{"formula": "amorphous In-Ga oxide (In:Ga = 3:1)", "case": "metal with a share of the trapped electrons at interstitial H (charge -1; with two electrons trapped on metals)", "xc": "r2SCAN ΔSCF", "remark": "not checked against measurements; a learned potential made the glass; without the cell's charged background, about 0.2 eV higher per unit of positive charge; most sites may ionize in a larger cell; some sites aren't minima in HSE06; some sites include a lasting rearrangement of the glass; most sites are probably less stable than at charge +1", "average In 3d binding energy shift for 25 sites occupied by In, with respect to the In average in the defect-free film [eV]": -0.47, "min. ΔBE(In 3d) (25 In sites, vs. mean In BE of the defect-free film) [eV]": -0.92, "maximum ΔEB(In 3d) over 25 In-occupied sites, referenced to the mean for In in the defect-free film [eV]": -0.04, "In 3d XPS binding-energy shift from the element's average in the defect-free film (mean over the 5 sites 3-fold coordinated by O) [eV]": -0.45, "In 3d XPS binding-energy shift from the element's average in the defect-free film (mean over the 13 sites 4-fold coordinated by O) [eV]": -0.42, "In 3d XPS binding-energy shift from the element's average in the defect-free film (mean over the 7 sites 5-fold coordinated by O) [eV]": -0.58}